Computed values

Q: What does LDA give for VWRhPt [Pmmm]?
A: The density of electronic states g(E) within roughly 0.2 eV on either side of the Fermi level is 0.568 states/eV per atom and the mean Fermi speed is 5.678 10⁵ m/s.

Task: estimate the r2SCAN+D3(BJ)-ATM+SOC result for ThSi2-type YSi2 [I41/amd, tetragonal] (-1.5% [100] uniaxial strain).
Answer: density of electronic states g(E) within roughly 0.2 eV on either side of the Fermi level 0.382 states/eV per atom, strain energy 0.542 meV atom⁻¹ and stress along the uniaxial loading direction (positive for tension) -0.614 GPa